DFT results

- rhombohedral TiW₂Mo₄Al (space group R3̄m), R-3m order with 100% unlike pairs: GGA-PBEsol computed band gap 0.00 eV
- orthorhombic Zr₂In (space group Cmcm), on the lattice of Ti2In: r²SCAN computed band gap 0.00 eV
- trigonal ordered InP₀.₅As₀.₅ (space group P3̄m1): GGA-PBEsol computed band gap 0.00 eV
- Ir2NiSi2 (space group P3m1): LDA computed band gap 0.00 eV
- Li4Sr4Bi3Sb (space group I4mm), +1.5% uniaxial strain along [100]: HSE computed band gap 1.20 eV
- cubic Hf₂Pt₆C (space group Fm3̄m): GGA-PBEsol computed band gap 0.00 eV
- hexagonal Zr₆VSb₂ (space group P6̄2m): GGA-PBEsol computed band gap 0.00 eV
- tetragonal CdSiN₂ (space group I4̄2d), +2.4% biaxial strain in the (001) plane, other dimensions held: HSE computed band gap 2.78 eV
- orthorhombic Sc₄SbTe₃ (space group Cmmm): MS-B86bl computed band gap 0.00 eV
- Zr2WTi2C5 (space group R-3m), R-3m order with 0% unlike pairs: EV93 computed band gap 0.00 eV
- monoclinic Co₂Pt (space group C2/m), spins up-down-up-down: r²SCAN computed band gap 0.00 eV
- monoclinic LaAg₅Se₄ (space group C2/m), on the lattice of LaAg5S4: HSE computed band gap 0.74 eV